Computed values

[LC-ωPBE-D3(BJ)/SMD//B3LYP-D4] aqueous TiF3-OTi(OH)3 + HF2⁻ reaction (Ti–O cleavage, TiO2 cluster model), 3 additional explicit water molecules, 1 M etchant, pathway in which the metal first binds the incoming group (remark: this method missed its lab check; includes the metal's uptake of water; the metal may hold too few waters; forms with a further bridge, which can be much lower, were left out): Gibbs energy of the third intermediate relative to the separated reactants (with the bond whole and a new group other than water on the metal, 25 °C) = -77.6 kJ/mol
[LC-ωPBE-D3(BJ)/SMD//B3LYP-D4] breaking of the Si-N bond of the SiN_x model cluster Si(NHSiH3)(NH2)2-NHSiH3 by the H3PO4/H3O⁺ pair in water, 3 additional explicit water molecules, 1 M preassociated etchant, associative pathway (remark: this method missed its lab check): Gibbs energy of the third intermediate relative to the separated reactants (adduct, 25 °C) = -70.9 kJ/mol, Gibbs energy of the fourth transition state relative to the separated reactants (Si-N breaks, 25 °C) = -49.3 kJ/mol, Gibbs energy of the product complex relative to the separated reactants (25 °C) = -127.9 kJ/mol
[ωB97M-V/C-PCM//B3LYP-D4] H2F3⁻-induced splitting of the Si–N bond of the water-solvated silicon nitride cluster Si(NH2)(OH)2-N(SiH3)2, 1 M etchant, 3 more waters treated explicitly, associative channel (remark: this method missed its lab check): Gibbs energy of the third intermediate relative to the separated reactants (adduct, 25 °C) = -19.1 kJ/mol, Gibbs energy of the product complex relative to the separated reactants (25 °C) = -62.0 kJ/mol
[r2SCAN-D4/SMD//B3LYP-D4] the aqueous cleavage of the Si-O bond of Si(C6H5)(OH)2-OSiH3 (a cluster model of a low-k film or a silane's monolayer) by HF with H3O⁺, 3 further explicit waters, etchant at 1 mol/L, its parts already together, associative path (remark: this method missed its lab check): Gibbs energy of the third intermediate relative to the separated reactants (adduct, 25 °C) = 38.9 kJ/mol, Gibbs energy of the product complex relative to the separated reactants (25 °C) = 2.5 kJ/mol
[ωB97M-V/SMD//B3LYP-D4] the aqueous cleavage of the Si-O bond of SiF3-OGa(OH)2(H2O) (a cluster model of a silicate of Ga) by OH⁻, 3 further explicit waters, etchant at 1 mol/L, associative path (remark: this method missed its lab check; includes the metal's uptake of water; the metal may hold too few waters; forms with a further bridge, which can be much lower, were left out): Gibbs energy of the third intermediate relative to the separated reactants (adduct, 25 °C) = -70.5 kJ/mol, Gibbs energy of the product complex relative to the separated reactants (25 °C) = -70.6 kJ/mol
[ωB97M-V/C-PCM//B3LYP-D4] aqueous ScCl2(H2O)-OSc(OH)2(H2O) + HF2⁻ reaction (Sc–O cleavage, Sc2O3 cluster model), 3 additional explicit water molecules, 1 M etchant, pathway in which the metal first binds the incoming group (remark: this method missed its lab check; includes the metal's uptake of water; the metal may hold too few waters; forms with a further bridge, which can be much lower, were left out): Gibbs energy of the third intermediate relative to the separated reactants (with the bond whole and a new group other than water on the metal, 25 °C) = -177.1 kJ/mol, Gibbs energy of the fourth transition state relative to the separated reactants (Sc-O breaks, 25 °C) = -152.7 kJ/mol, Gibbs energy of the product complex relative to the separated reactants (25 °C) = -188.2 kJ/mol